First-principles data

Task: estimate the DFT-LDA result for the BaAg$_2$SnS$_4$(010) surface in I222, #23 (3.6 Å thick).
Answer: calculated lowest direct band-gap energy E$_{dir}$ 1.973 eV